{"formula": "the reaction AlH(Me-amd)* → Al(Me-amd)* + H* on Al/Sc-terminated Al3Sc(111)", "case": "Me-amd: N,N'-dimethylacetamidinate", "xc": "rev-vdW-DF2", "d(Al–H) at the transition state for the bond being cleaved [Å]": 2.40, "abs(ν_imag) at the TS, rigid slab [cm⁻¹]": 193, "q_Bader(ads) at the TS [e]": -0.60, "zero-point energy contribution to the forward activation barrier [eV]": -0.08}
{"formula": "dissociative (e,2e) ionization of gas-phase W(CO)4(NH3) to CO⁺ and neutral W(CO)3(NH3)", "xc": "B2GP-PLYP-D3(BJ)//ωB97X-D3(BJ)", "remark": "not checked against measurements", "thermochemical threshold Eth(0 K) [eV]": 15.94}
{"formula": "the gas-phase reaction Ru(EtCp)(dmpd) + C6H5OH → Ru(OC6H5)(dmpd) + EtCpH", "case": "second reactant: a molecular model of a phenolic hydroxyl; surface modeled: an oxidised carbon mask, or a resist; EtCpH: 1-ethylcyclopentadiene, dmpd: 2,4-dimethylpentadienyl", "xc": "ωB97X-D3(BJ)", "Ru–C interatomic distance for the bond that reacts in the first reactant [Å]": 2.18, "Ru-C Mayer BO (reacting bond, reactant 1)": 2.23, "Hirshfeld stockholder charge of the first reactant's ruthenium atom [e]": 0.34, "H–O interatomic distance for the bond undergoing reaction in the second reactant [Å]": 0.96, "BO_Mayer(H–O) of the reacting bond in reactant 2": 0.96}
{"formula": "gas-phase reaction SnH3(vinyl) → SnH3 + vinyl", "xc": "CCSD(T)//PBE0-D3(BJ)", "remark": "not checked against measurements", "bond dissociation energy at 298 K (as an enthalpy) [kJ/mol]": 317.4}
{"formula": "MnP-type NiSi", "sg": "Pnma", "case": "interstitial He (He_i), in the lowest-lying minimum on its diffusion path", "xc": "RPBE", "remark": "not checked against measurements", "trace of the relaxation volume tensor [Å³]": 7.8}
{"formula": "hydroxylated monoclinic HfO2(-111), with 2.3 terminal OH and 2.3 bridging OH per nm²", "case": "reaction O-H* + O-Hf(MeCp)2(OMe)* → (O)2Hf(MeCp)2* + MeOH (later ligand exchange; following O-H* + Hf(MeCp)2Me(OMe) → O-Hf(MeCp)2(OMe)* + CH4; the grafted Hf is bonded to one O of the surface), 1.31 nm² cell", "xc": "r2SCAN+rVV10", "remark": "other bonds change too", "Bader charge on the reacting H atom in the transition state [e]": 0.64}
{"formula": "dissociative electron ionisation of an isolated CF3CH2OH molecule into CF3⁺, neutral CH2OH and 2 outgoing electrons", "case": "parent molecule: 2,2,2-trifluoroethanol", "xc": "CCSD(T)//ωB97X-D3(BJ)", "thermochemical threshold Eth(0 K) [eV]": 13.15}
{"formula": "In–N bond cleavage in InCl2(H2O)-NH2 (a cluster model of InN) by HCl in aqueous solution", "case": "microsolvated by 3 additional H2O, c(preassociated etchant) = 1 mol/L, entering ligand first adds to the metal center", "xc": "ωB97M-V/SMD//B3LYP-D4", "remark": "this method missed its lab check; includes the metal's uptake of water; the metal may hold too few waters", "electronic energy of the reactant complex relative to the isolated reactants [kJ/mol]": -125.6, "electronic energy change from the separated reactants to the first transition state (forming the In-Cl bond) [kJ/mol]": -97.6, "electronic energy of the intermediate (bond intact, new non-water ligand on the metal) relative to separated reactants [kJ/mol]": -132.3, "ΔE(TS2, In–N cleavage) relative to separated reactants [kJ/mol]": -78.1, "electronic energy change from the isolated reactants to the product complex [kJ/mol]": -111.1}
{"formula": "gaseous MnCl(CO)2", "case": "name: dicarbonylchloromanganese", "xc": "ωB97M-V//ωB97X-D3(BJ)", "contribution of manganese 3d atomic orbitals to the molecular orbital that loses an electron on vertical ionization [%]": 46, "contribution of carbon 2p atomic orbitals to the molecular orbital that loses an electron on vertical ionization [%]": 29, "contribution of oxygen 2p atomic orbitals to the molecular orbital that loses an electron on vertical ionization [%]": 17, "root-mean-square orbital radius r_rms of the electron removed by vertical ionization [Å]": 1.8}
{"formula": "clean (110)-oriented NiAl surface", "case": "Cl atom (bonded to Al and 2 Ni of the surface) of reacted GeCl4 (split into Cl3Ge (on Al and Ni) and Cl (on Al and Ni)), 1.08 nm⁻² coverage", "xc": "r2SCAN+rVV10", "remark": "other products may be lower", "d(Cl–Al_surf) [Å]": 2.31, "shortest adsorbate–surface Cl–Ni distance [Å]": 2.43, "longest adsorbate–surface Cl–Ni bond [Å]": 2.49, "height h above the top non-H atom of the adsorbate-free slab [Å]": 1.7}
{"formula": "Y", "sg": "P6_3/mmc", "case": "I2 stacking fault on (0001)", "xc": "LDA on r2SCAN geometries", "remark": "not checked against measurements", "planar fault energy [mJ/m²]": 27.1}
{"formula": "polar orthorhombic (Pca21) Hf0.5Zr0.5O2 with Gd on 12.5% of the cation sites and compensating vacancies on 3.12% of the O sites", "case": "film orientation (001), +2% biaxial strain, Hf14Zr14Gd4O62 simulation cell, one quasi-random structure", "xc": "LDA", "remark": "not checked against measurements", "εr^S (static, mean)": 25.8, "ε⊥ (static, normal to the film plane, fixed strain)": 28.2, "mean optical dielectric constant": 5.17, "static relative permittivity εr along the long axis a at constant strain": 21.8, "static dielectric constant along b at fixed strain": 27.3, "κ along the polar axis c (static, fixed strain)": 28.2}
{"formula": "Co(0001) (clean surface)", "case": "reaction AlMe2(OiPr) → AlMe(OiPr)* + Me* (AlMe2(OiPr) = isopropoxodimethylaluminium), slab cell with a surface area of 0.84 nm²", "xc": "r2SCAN+rVV10", "remark": "not checked against measurements", "E(adsorbed products) − E(separated reactants) [eV]": -2.33}
{"formula": "monocation [Cu(C3H6NO3)(H2O)4]⁺ in water solution", "case": "octahedral, doublet, ligand bound by 1 amine N and 1 carboxyl O, protonated at alcohol O; ligand, in any protonation state: L-serinate", "xc": "B3LYP-D4/C-PCM with no outer waters", "largest harmonic wavenumber [cm⁻¹]": 3844}
{"formula": "substrate-free Hf0.5Zr0.5O2 film with a thickness of 8 cation layers, cut parallel to the (101) plane of the polar Pca21 crystal", "case": "polar c axis, alternating Hf and Zr planes, 1×2 supercell, 3 OH⁻ adsorbed on the positive surface and 3 H⁺ on the negative surface per 74 Å² cell", "xc": "r2SCAN+rVV10", "remark": "the same calculation in HSE06 missed its lab check; sensitive to the arrangement of H; the k-mesh can miss a band edge", "ionization energy (IE) from the bulk VBM at the face with positive polarization charge [eV]": 6.44, "bulk-referenced IP on the negative side of the polarization [eV]": 5.43}
{"formula": "N on the O sublattice at the 180° domain boundary on (100) in polar orthorhombic Hf0.5Zr0.5O2 (Pca2_1, No. 29)", "case": "with the tetragonal pattern reversed and the polar layers in register, cations ordered in planes that alternate along c, charge -1, defect at (0.25, 0.25, 0.25) of the non-polar parent's cell, 4-fold O site, one defect per 51 Å² of wall, wall moving with oxygen crossing the cation plane", "xc": "r2SCAN on r2SCAN+rVV10 geometries", "remark": "not checked against measurements", "energy barrier for moving the defect-free domain wall over the same wall area [eV]": 0.105}
{"formula": "wurtzite GaN", "sg": "P6_3mc", "case": "Sb substituting for Ga (Sb_Ga), spin state with total moment 0 μB for defect charge +2 and 1 μB for defect charge +1", "xc": "HSE06 + one-dimensional multiphonon theory", "remark": "from an extrapolated curve; near or past the s-wave limit, so it only shows fast capture; such values missed their lab check badly, and real capture can be far faster", "direct multiphonon-emission cross section for conduction-band electron capture at 300 K, q = +2 [cm²]": 8.3e-12, "direct multiphonon-emission cross section for conduction-band electron capture at 150 K, q = +2 [cm²]": 1.8e-11, "direct multiphonon-emission cross section for conduction-band electron capture at 450 K, q = +2 [cm²]": 5.1e-12, "direct multiphonon electron capture coefficient at 300 K for the defect in charge state +2 [cm³/s]": 0.00022, "apparent activation energy for thermally activated electron capture, from σn(T) near 300 K, capture at charge +2 [eV]": -0.03}
{"formula": "a rearranged form of amorphous SiO2 with F, after replacing 4.1 O per nm² by 2 F each", "case": "1.45 nm² cell", "xc": "r2SCAN+rVV10", "remark": "a rebuilt layer, which a real surface needn't reach; one patch of a glass that a learned potential made", "Bader charge state (average net charge) of newly added F attached to 1 Si [e]": -0.86, "mean F-Si bond distance for added F coordinated to 1 Si [Å]": 1.570}
{"formula": "a-InGaZnO4 (cooling rate 3 K/ps)", "case": "O atom (bonded to 2 In and 1 Ga; to 2 In and 2 Ga without the defect; 2.53 Å from the defect) at an O vacancy holding one H (charge -1; as H on metal; the missing O was bonded to 3 Ga; nearest metals Ga at 1.9 Å, Ga at 2.4 Å, Ga at 2.5 Å, Ga at 2.7 Å and Zn at 3.4 Å)", "xc": "r²SCAN", "remark": "not checked against measurements; a learned potential made the glass; it may ionize in a larger cell; metals trap two of the electrons, and in HSE06 such forms are almost never as stable as charge +1; without the cell's charged background, about 0.2 eV higher per unit of positive charge; with the core hole its sign may differ", "initial-state O 1s core-level shift (CLS) from the mean O binding energy in the defect-free film [eV]": -0.78, "O 1s binding energy shift without final-state effects, relative to the same atom in the absence of the defect [eV]": -0.30}
{"formula": "gas-phase ligand exchange SiH3N(CH3)2 + Al(C2H5)3 → SiH3CH2CH3 + Al(N(CH3)2)(C2H5)2", "xc": "transition-state theory with Eckart tunneling on r2SCAN-D4//ωB97X-D3(BJ)", "remark": "not checked against measurements; overstated, as the saddle lies below the reactants", "common logarithm of the high-pressure limiting rate coefficient in cm³ molecule⁻¹ s⁻¹ at 100 °C": -17.3, "common logarithm of the high-pressure limiting rate coefficient in cm³ molecule⁻¹ s⁻¹ at 200 °C": -17.2, "common logarithm of the high-pressure limiting rate coefficient in cm³ molecule⁻¹ s⁻¹ at 300 °C": -17.1, "common logarithm of the high-pressure limiting rate coefficient in cm³ molecule⁻¹ s⁻¹ at 400 °C": -16.9}
{"formula": "bcc Mo(110) / about 7 Å of melt-quenched MoO2 / bcc W(110) junction", "case": "mean of 3 small samples, listed from the bottom up, strained by up to 0.3%, close-packed rows parallel", "xc": "r²SCAN", "remark": "this method missed its lab check; a learned potential made the glass; the film has reacted with the leads", "rigid W_sep at the weakest rigid cut [J/m^2]": 2.55, "relaxed work of separation at the weakest rigid cut [J/m^2]": 1.25}
{"formula": "Ga2O3 in the amorphous phase", "case": "O vacancy holding one H (charge +1)", "xc": "r²SCAN", "remark": "not checked against measurements; a learned potential made the glass; without the cell's charged background, about 0.2 eV higher per unit of positive charge; with the core hole its sign may differ; some sites include a lasting rearrangement of the glass", "initial-state ΔEB(O 1s) (mean for the defect's O neighbors within 4 Å, referenced to the same atoms in the defect-free cell, averaged over 12 sites) [eV]": 0.14, "O 1s core-level shift ΔEB in the initial-state approximation, averaged over all O within 4 Å of the defect and referenced to those atoms without the defect (lowest value among 12 sites) [eV]": -0.06, "defect-induced change in the average initial-state 1s binding energy of the same oxygen atoms within 4 Å of the defect (maximum across 12 sites) [eV]": 0.29}
{"formula": "δ-ZnCl2(100)", "case": "reaction Zn(NMe3)2* + 2 Cl* → Zn vacancy + ZnCl2(NMe3)2(g) at a top Zn atom (originally bonded to 4 Cl), 1.82 nm² cell", "xc": "RPBE//r2SCAN+rVV10", "remark": "not checked against measurements; a state may be metastable; includes a rearrangement of the surface", "energy cost of releasing the etch product from the surface into the gas phase [eV]": -0.57}
{"formula": "P42/nmc-phase Hf0.5Zr0.5O2 with 3.12% Al and 3.12% Y cation substitution, compensated by vacancies on 1.56% of the O sites", "case": "fully relaxed Hf15Zr15AlYO63 supercell, one special quasi-random structure", "xc": "r2SCAN+rVV10", "remark": "not checked against measurements", "pseudocubic lattice parameter, shortest axis [Å]": 5.072, "intermediate pseudocubic lattice parameter [Å]": 5.073, "largest pseudocubic lattice parameter [Å]": 5.182}